DFT results

trigonal AuAgCl<sub>6</sub> [P312] (sheared by +2.25% between the [0001] and [1-100] axes) was studied in PBEsol (remark: without LO-TO splitting), where its highest zone-center phonon frequency equals 301 cm-1.
Within HSE12s, cubic Ta<sub>2</sub>TiIr [Fm-3m] (remark: without LO-TO splitting) is found to have a highest zone-center phonon frequency of 275 cm-1.
Within PET-MAD-S 1.6 (machine-learned potential), monoclinic Ca<sub>2</sub>FeCo<sub>3</sub>Si<sub>2</sub>P<sub>2</sub> [C2] (remark: without LO-TO splitting) is found to have a highest zone-center phonon frequency of 398 cm-1.
rhombohedral LaLiSTe [R-3m] ((10-10) in-plane biaxial strain of +1.5%) was studied in BEEF-vdW (remark: without LO-TO splitting), where its highest zone-center phonon frequency equals 377 cm-1.
Nb4S7Se [Cm] was studied in rVV10 (remark: without LO-TO splitting), where its highest zone-center phonon frequency equals 370 cm-1.
Within SevenNet-0 (machine-learned potential), tetragonal ScAgF<sub>4</sub> [P4/mmm] (remark: without LO-TO splitting) is found to have a highest zone-center phonon frequency of 439 cm-1.
Within PBEsol, Al2S2Se [Imm2] (remark: without LO-TO splitting) is found to have a highest zone-center phonon frequency of 436 cm-1.
Within PBEsol, tetragonal WFe<sub>2</sub>Ni [P4/mmm] (remark: without LO-TO splitting) is found to have a highest zone-center phonon frequency of 267 cm-1.
Within HSE06+D3, CH4 [C2/c] (at 8 GPa) (remark: without LO-TO splitting) is found to have a highest zone-center phonon frequency of 3268 cm-1.
cubic HfFeIrZn [F-43m] (cell parameters taken from TiFeIrZn) was studied in r2SCAN (remark: doubtful: the run may have ended in a false, metastable or unconverged electronic or spin state; without LO-TO splitting), where its highest zone-center phonon frequency equals 227 cm-1.
Rb2CuAuC4 [Pmmm] (at 1 GPa) was studied in PBEsol (remark: without LO-TO splitting), where its highest zone-center phonon frequency equals 2010 cm-1.
Within rVV10, triclinic SiAsS [P-1] (uniaxial [100] strain of +2.4%, laterally clamped) (remark: without LO-TO splitting) is found to have a highest zone-center phonon frequency of 499 cm-1.
L12 niobium trialuminide was studied in PBEsol (remark: without LO-TO splitting), where its highest zone-center phonon frequency equals 345 cm-1.
Within r2SCAN, hexagonal BaMg<sub>3</sub>Te<sub>4</sub> [P6<sub>3</sub>/mmc] (remark: without LO-TO splitting) is found to have a highest zone-center phonon frequency of 261 cm-1.
tetragonal Li<sub>2</sub>GaScO<sub>4</sub> [I-4] was studied in HSE06 (remark: without LO-TO splitting), where its highest zone-center phonon frequency equals 695 cm-1.
SrCa5O6 [C2/m] (-1.5% biaxial strain in the (001) plane, other dimensions held) was studied in r2SCAN (remark: without LO-TO splitting), where its highest zone-center phonon frequency equals 497 cm-1.